Q: What does DFT-r2SCAN give for Sr8CuAg2 (Cm)?
A: The Vzz(Cu) is -1.68 ×10²¹ V/m², the asymmetry parameter of the electric field gradient at Cu is 0.41, the Cu NQCC (absolute value) is 8.95 MHz, the highest pure quadrupole resonance frequency of copper is 4.60 MHz, the Vzz(Ag) is -5.56 ×10²¹ V/m² and the asymmetry parameter of the electric field gradient at Ag is 0.45.

Task: estimate the DFT-r2SCAN result for SrIrPdAl5 (Imm2).
Answer: Ir NQCC (absolute value) 53.4 MHz and highest pure quadrupole resonance frequency of iridium 29.4 MHz

Task: estimate the DFT-r2SCAN result for Pd3Pt2In2 (C2/m).
Answer: Vzz(Pt) -5.09 ×10²¹ V/m² and asymmetry parameter of the electric field gradient at Pt 0.26

Q: What does r2SCAN+rVV10 give for I-42d SiO2(101) on P63/mmc BN(0001)?
A: The separation work is 0.17 J/m², the minimum atom–atom distance between film and substrate is 2.68 Å and the interface dipole (ID) is -0.05 eV.